Calculated properties

low-density a-InGaZnO4 (ρ = 4.75 g/cm³), In atom (bonded to 5 O; 3.05 Å from the defect) at an O vacancy holding one H (charge -1; as H on metal; the missing O was bonded to 2 In, 1 Ga and 1 Zn; nearest metals Zn at 2.1 Å, Ga at 2.2 Å, In at 2.6 Å, Ga at 3.2 Å and In at 3.2 Å) / r²SCAN (remark: not checked against measurements; a learned potential made the glass; it may ionize in a larger cell; metals trap two of the electrons, and in HSE06 such forms are almost never as stable as charge +1; includes a lasting rearrangement of the glass; without the cell's charged background, about 0.2 eV higher per unit of positive charge; with the core hole its sign may differ) / initial-state chemical shift of the In 1s binding energy from its mean in the defect-free film -0.52 eV / initial-state contribution to the In 1s binding energy shift, referenced to the same atom with no defect present -0.07 eV
As substituting for Si at the Σ5 (001) twist grain boundary in diamond-cubic Si, charge state q = +1, one solute per 1.48 nm² of boundary / r²SCAN (remark: not checked against measurements; no finite-size charge correction) / impurity segregation energy from substitutional solution in bulk silicon, energetically most favourable site (negative if bound) -0.26 eV
F at the symmetric Σ9 (221)[1-10] tilt GB in Rh (fcc), sitting substitutionally on Rh positions, solute excess counted as 4.62 solute atoms per nm² / r2SCAN + Landauer transport (remark: this method missed its lab check on pure metals' clean boundaries; the solute changed the boundary's structure; may not be converged) / solute-induced increase in specific grain boundary resistance 0.177 fΩ m² / RA product 0.582 fΩ m² / average probability of electron reflection 56.8 % / Landauer–Büttiker conductance per unit area 0.9761 ×10¹⁵ S/m²
SiMe3Cl adsorbed on bare α-Al2O3(0001), molecular adsorbate, areal density 0.73 nm⁻² / r2SCAN+rVV10 (remark: not checked against measurements; at best metastable, as a reacted form is lower in r2SCAN+rVV10) / adsorbate binding energy E_b (more negative = stronger binding) -1.13 eV
tetragonal (P42/nmc) phase of ZrO2 with cation-site Sc on 3.12% of cation sites and anion-site F on 1.56% of anion sites, stress-free, Zr31ScO63F SQS supercell, one configuration / HSE06 (remark: not checked against measurements) / computed VBM–CBM gap (counting any defect levels) 5.73 eV
RhF* + H* → Rh* + HF* over the Al/Rh-terminated RhAl (110) surface / optB88-vdW//rev-vdW-DF2 (remark: the same calculation in rev-vdW-DF2 missed its lab check; the saddle is only one stage's, and another may be higher; DFT didn't follow the whole path) / E_a relative to separately adsorbed reactants 0.63 eV
gas-phase dissociative ionization e⁻ + AlMeBr2 → AlMeBr⁺ + Br + 2 e⁻ / CCSD(T)//ωB97X-D3(BJ) (remark: not checked against measurements) / thermodynamic threshold energy at 0 K 11.23 eV
HfO2 (Pca21), vacancy of Hf, net spin 1 μB at charge -3 and 0 μB at charge -4, in a metastable form at charge -4 / HSE06 + one-dimensional multiphonon theory (remark: one charge is never the lowest (negative U); the carrier changes its orbital on the way; from an extrapolated curve; other routes probably dominate; such values missed their lab check badly, and real capture can be far faster) / hole trapping cross-section at 300 K, direct multiphonon mechanism, trap charge -4 before capture 6.8e-15 cm² / hole trapping cross-section at 150 K, direct multiphonon mechanism, trap charge -4 before capture 1.1e-14 cm² / hole trapping cross-section at 450 K, direct multiphonon mechanism, trap charge -4 before capture 5.2e-15 cm² / C_p (300 K, direct multiphonon capture, defect charge q = -4 before capture) 4.3e-08 cm³/s / activation energy of the hole capture cross section near 300 K for charge state -4 -0.02 eV